r2SCAN predicts that AuMoN [No. 162] has a volume of 12.9 Å³/atom.
r2SCAN+rVV10 gives WNi3P4 [No. 11] a volume of 12.9 Å³/atom.
r2SCAN+U+rVV10 predicts that Fe3(PO4)(OH)6·3H2O [No. 36] has a volume of 8.8 Å³/atom.
r2SCAN gives LiTmTa5 [No. 99] a volume of 19.8 Å³/atom.
r2SCAN+rVV10 predicts that PtInS4 [No. 147] has a volume of 22.8 Å³/atom.
r2SCAN predicts that MnOs3 [P63/mmc] has a volume of 13.6 Å³/atom.
r2SCAN gives La2HfO5 [No. 14] a volume of 14.1 Å³/atom.
r2SCAN predicts that ZnGa2S4 [No. 160] has a volume of 20.3 Å³/atom.
r2SCAN gives LaGaSiO5 [No. 2] (no spin) a volume of 12.4 Å³/atom.
r2SCANh predicts that Ba3NbBi3O [No. 62] has a volume of 38.3 Å³/atom.
r2SCAN+U gives Pb8Ti8O23 [No. 6] a volume of 13.3 Å³/atom.
r2SCAN+U predicts that CsNiO2 [No. 64] has a volume of 18.9 Å³/atom.
r2SCAN+U+rVV10 gives FeTa3O6F6 [No. 2] a volume of 13.5 Å³/atom.
r2SCAN predicts that BaInAlSi [No. 63] has a volume of 26.3 Å³/atom.
r2SCAN+rVV10 gives SbTe3 [No. 5] a volume of 32.4 Å³/atom.
r2SCAN+rVV10 predicts that Cs2NaH [No. 166] has a volume of 48.5 Å³/atom.
r2SCAN+rVV10 gives Bi2MnHfS6 [P21/c] a volume of 22.9 Å³/atom.
r2SCAN+rVV10 gives RuIrO5 [Cmc21] a volume of 11.1 Å³/atom.
r2SCAN+U gives CdFeInTiO6 [No. 31] a volume of 12.1 Å³/atom.
r2SCAN gives Co3Ga2 [No. 139] a volume of 11.7 Å³/atom.
r2SCAN gives KNaNpO3 [No. 2] a volume of 15.8 Å³/atom.
r2SCAN predicts that Nb2Fe [No. 63] has a volume of 15.8 Å³/atom.
r2SCAN+rVV10 gives GeAs2Se5 [P1] a volume of 26.4 Å³/atom.
r2SCAN gives Ir2Zn3Sn5 [No. 15] a volume of 21.0 Å³/atom.